DFT results

Compound	Space group	Case	Method	Remark	Energy of formation [eV]
AuNb2Pt9	P4/mmm, no. 123	neutral vacant Pt site (site 1 of 4), 24-atom cell, from the pure elements	PBEsol	-	1.32
CaPb2SnTe4	P2/m, no. 10	neutral Sn-on-Te antisite defect (next to 1 Ca, 3 Pb and 2 Sn), 32-atom cell, from the pure elements	LDA	doubtful: it includes the strain energy of another functional's geometry	2.15
CuNbRh2	P4/mmm, no. 123	neutral vacant Cu site, 32-atom cell, from the pure elements	PBEsol	-	1.85
Au12CuIn3	P4/mmm, no. 123	neutral Cu-on-In antisite defect (site 1 of 2), 32-atom cell, from the pure elements	r2SCAN+rVV10	-	0.55
Al2N3Sc	P3m1, no. 156	neutral Sc-on-Al antisite defect (site 3 of 4), 48-atom cell, from the pure elements	TPSS	doubtful: it includes the strain energy of another functional's geometry	-0.08
AsIPb2	R3m, no. 160	neutral As-on-Pb antisite defect (3-fold site), 28-atom cell, from the pure elements	HSE06	doubtful: it includes the strain energy of another functional's geometry	1.44
TiTaNbRu3	P4mm	neutral Ta-on-Ti antisite, 24-atom cell, from the pure elements	TM	doubtful: it includes the strain energy of another functional's geometry	0.83
Ga2La2Zn	C2/m, no. 12	neutral vacant Ga site (9-fold site), 30-atom cell, from the pure elements	LDA	doubtful: it includes the strain energy of another functional's geometry	2.10
GaAl6As6Sb	R3m	neutral Al vacancy (site 5 of 6), 42-atom cell, from the pure elements	PET-OMat-S (machine-learned potential)	-	3.55
manganese disulphide	Pm, no. 6	neutral Cu interstitial, 24-atom cell, Mn-rich	r2SCAN+rVV10	doubtful: it includes the strain energy of another functional's geometry	-0.25
La4Sn3	I-43d, no. 220	neutral C interstitial, 28-atom cell, Sn-rich	PET-OMAD-S (machine-learned potential)	-	0.83
Sc4CNO2	I4/mmm	neutral C vacancy, 40-atom cell, from the pure elements	PBEsol	-	1.34
Ba3NbTi2O9	P-3m1	neutral Ba vacancy (site 2 of 2), 30-atom cell, from the pure elements	MACE-MPA-0 (machine-learned potential)	-	3.95
CdMg2O8Zn5	P3m1, no. 156	neutral Cd-on-Zn antisite defect (site 3 of 5), 64-atom cell, from the pure elements	PBEsol	-	1.09
Ba3Hf2O9Sc	P-3m1, no. 164	neutral N interstitial, 30-atom cell, from the pure elements	BEEF-vdW	doubtful: it includes the strain energy of another functional's geometry	2.64
La2MgSn9	P4/mmm, no. 123	neutral Mg-on-Sn antisite defect (site 2 of 4), 24-atom cell, from the pure elements	r2SCAN+SOC	doubtful: it includes the strain energy of another functional's geometry	0.05